Simulation summary

rev-vdW-DF2 predicts that indium telluride (In$_{2}$Te) (Cmcm, no. 63) (under an applied pressure of 2 GPa) has a theoretical band gap of 0.0 eV.
r2SCANh predicts that CaTiF6 (Fm-3m) (+1% biaxial strain in the (001) plane) has a theoretical band gap of 6.5 eV.
LDA gives intermetallic Ni$_{8}$AuInSn$_{2}$ (P3m1, no. 156) (under an applied pressure of 16 GPa) a theoretical band gap of 0.0 eV.
Experimentally, CdS (P63mc) has a band gap of 2.42 eV (bulk). PBE0 predicts that wurtzite CdS has a theoretical band gap of 2.8 eV.
HSE06 predicts that intermetallic Re$_{7}$Fe (Fm$\bar{3}$m, no. 225) (in the unit cell of Mn$_{7}$Fe) has a theoretical band gap of 0.0 eV.
HSE06 gives FrKAgAuTe$_{2}$ (P3m1, no. 156) a theoretical band gap of 0.2 eV.
WC predicts that intermetallic MgSc$_{2}$Ru (P4/mmm, no. 123) has a theoretical band gap of 0.0 eV.
M11 predicts that Ag$_{2}$HfBr$_{5}$I (I4mm, no. 107) has a theoretical band gap of 7.4 eV.
HSE06+D3(BJ) gives C$_{4}$H$_{4}$TlI$_{3}$N$_{2}$ (P$\bar{1}$, no. 2) (uniaxially strained by -0.75% along [010]) a theoretical band gap of 2.9 eV.
HSE06 gives intermetallic Y$_{4}$Ag$_{3}$Zn (P4/mmm, no. 123) (under biaxial strain of +2% in the (001) plane) a theoretical band gap of 0.0 eV.
PBE0 gives InGa7Se5S3 (P3m1) a theoretical band gap of 2.6 eV.
HSE06 gives InSbS$_{2}$ (C2/m, no. 12) a theoretical band gap of 0.9 eV.